First-principles data

| Formula | Space group | System | Functional | Remark | E_f [eV] |
|---|---|---|---|---|---|
| NaO₆RuSr₂ | P2₁/c | neutral O vacancy (V_O) (site 2 of 3), 40-atom cell, from the pure elements | SevenNet-0 (machine-learned potential) | - | 0.16 |
| Mg2SnGeN4 | Pc | neutral Sn vacancy, 32-atom cell, from the pure elements | r2SCAN+D3(BJ) | doubtful: it includes the strain energy of another functional's geometry | 7.79 |
| C₂HfTi₃ | P3̄m1 | neutral Hf vacancy (V_Hf), 36-atom cell, from the pure elements | PET-OMAD-S (machine-learned potential) | - | 5.03 |
| Ca₃MnNiO₆ | R3̄c | neutral antisite Mn on the Ni sublattice (Mn_Ni), 44-atom cell, from the pure elements | DFT-r2SCAN | not the ground state | -1.65 |
| Ge₂Hf₂Ru | P4/mbm | neutral antisite Hf on the Ru sublattice (Hf_Ru), 30-atom cell, from the pure elements | SevenNet-0 (machine-learned potential) | - | 0.51 |
| Al₃CuPd₂ | P3̄m1 | neutral Al vacancy (V_Al) (14-fold site), 36-atom cell, from the pure elements | DFT-r2SCAN | doubtful: it includes the strain energy of another functional's geometry | 1.35 |
| HfS₂Sn | R3̄m | neutral Hf vacancy (V_Hf), 36-atom cell, from the pure elements | AM05 | doubtful: it includes the strain energy of another functional's geometry | 3.78 |
| Pb₇Se₃SnTe₅ | P1 | neutral Pb vacancy (V_Pb) (site 6 of 7), 32-atom cell, from the pure elements | DFT (LDA) | doubtful: it includes the strain energy of another functional's geometry | 1.86 |
| RbPbAs | P63mc | neutral Pb vacancy, 24-atom cell, from the pure elements | SevenNet-l3i5+D3(BJ) (machine-learned potential) | - | 1.55 |
| Hf₂InN | P6₃/mmc | neutral interstitial C (Cᵢ), 32-atom cell, from the pure elements | DFT-PBEsol | - | 1.72 |
| Cu₂RhTa | I4̄m2 | neutral antisite Rh on the Ta sublattice (Rh_Ta), 36-atom cell, from the pure elements | DFT-r2SCAN | - | 0.43 |
| AuCZr₂ | P6₃/mmc | neutral Zr vacancy (V_Zr), 32-atom cell, from the pure elements | DFT-r2SCAN | - | 4.29 |
| Pt₅RhY₂ | Pbam | neutral Pt vacancy (V_Pt) (site 1 of 3), 32-atom cell, from the pure elements | r2SCAN+SOC | doubtful: it includes the strain energy of another functional's geometry | 1.68 |
| BiPt₅Si | P4/mmm | neutral Pt vacancy (V_Pt) (11-fold site), 28-atom cell, from the pure elements | DFT-PBEsol | - | 0.93 |
| Al₃Ga₂N₅ | R3m | neutral N vacancy (V_N) (site 3 of 5), 40-atom cell, from the pure elements | DFT-HSE06 | doubtful: it includes the strain energy of another functional's geometry | 4.20 |
| Br₂CaClIn | Cmcm | neutral Cl vacancy (V_Cl), 30-atom cell, from the pure elements | DFT-r2SCAN | doubtful: it includes the strain energy of another functional's geometry | 4.09 |
| Mo₃N₄Zr₃ | R32 | neutral interstitial H (Hᵢ), 40-atom cell, from the pure elements | DFT-PBEsol | - | -0.12 |
| PdV2S2Se4 | C2/m | neutral V vacancy, 27-atom cell, from the pure elements | PET-OMat-S (machine-learned potential) | doubtful: it includes the strain energy of another functional's geometry | 4.16 |
| GaTi₂ | I4/mmm | neutral Ga vacancy (V_Ga), 27-atom cell, Ga-rich | DFT-r2SCAN | - | 1.98 |
| ScRuFe2C | P4/mmm | neutral Ru vacancy, 30-atom cell, from the pure elements | DFT-PBEsol | - | 0.73 |
| Ge₄Ni₃PtRu₃ | P3m1 | neutral Ge vacancy (V_Ge) (8-fold site), 33-atom cell, from the pure elements | MACE-MPA-0 (machine-learned potential) | - | 3.08 |
| Au₆In₂Sn | C2/m | neutral In vacancy (V_In), 27-atom cell, from the pure elements | DFT-PBEsol | doubtful | 1.04 |
| CaY2Pd | P4/mmm | neutral Pd vacancy, 32-atom cell, from the pure elements | r2SCAN+rVV10 | - | 2.29 |
| AlO₆ScZn₃ | R3m | neutral O vacancy (V_O) (site 2 of 6), 33-atom cell, from the pure elements | DFT-r2SCAN | - | 4.18 |
| Au₅Ta | Amm2 | neutral Au vacancy (V_Au) (site 2 of 5), 36-atom cell, Ta-rich | r2SCAN+rVV10 | doubtful: it includes the strain energy of another functional's geometry | 1.29 |
| Ag₃C₆K₂N₆Na | P3̄1m | neutral K interstitial (Kᵢ), 54-atom cell, from the pure elements | DFT (LDA) | doubtful: it includes the strain energy of another functional's geometry | -1.36 |
| HfN₆Nb₃Ta₂ | P6̄m2 | neutral antisite Hf on the Ta sublattice (Hf_Ta), 48-atom cell, from the pure elements | AM05 | doubtful: it includes the strain energy of another functional's geometry | -1.08 |
| Mo₁₃W₃ | Amm2 | neutral antisite Mo on the W sublattice (Mo_W) (next to 7 Mo and 1 W), 32-atom cell, Mo-rich | DFT-HSE06 | doubtful: it includes the strain energy of another functional's geometry | 0.05 |
| Ti4Pt4GeSi3 | I-42m | neutral Cu interstitial, 24-atom cell, from the pure elements | GAM | - | -0.34 |
| AlGa₇P₈ | Pm | neutral interstitial H (Hᵢ), 32-atom cell, from the pure elements | PBEsol+D3(BJ) | doubtful: it includes the strain energy of another functional's geometry | 1.82 |
| IrNZr₃ | Cmcm | neutral antisite Zr on the Ir sublattice (Zr_Ir), 30-atom cell, from the pure elements | r2SCAN+SOC | doubtful: it includes the strain energy of another functional's geometry | 3.24 |
| MgCu6Al | P-6m2 | neutral Cu vacancy (site 1 of 2), 24-atom cell, from the pure elements | DFT-HSE06 | doubtful: it includes the strain energy of another functional's geometry | 0.74 |